DFT results

HfO4Zr (Pc), substitutional copper on the hafnium site, net spin moment: 4 μB for charge +1, 3 μB for charge 0 by DD-r²SCAN (remark: one charge is never the lowest (negative U); the same atoms are lower as another defect; the spin is unsure; the host also self-traps holes; such barriers missed their lab check, and real ones can be far lower) => classical hole-capture energy barrier from the crossing of the configuration-coordinate curves, initial charge 0 0.00 eV, Marcus barrier for hole capture in charge state 0 0.00 eV
one Ru adatom on 0.25 ML S/Cu(100) by r²SCAN+rVV10 (remark: functionals disagree on its spin; the added element's arrangement is assumed) => nearest-neighbor S distance at the lowest-energy site 2.35 Å, perpendicular height over the clean surface's highest atom, in the most favorable site 0.41 Å, QTAIM (Bader) charge at the minimum-energy site 0.34 e, size of the adatom's Hirshfeld spin moment at its lowest-energy binding site 1.96 μB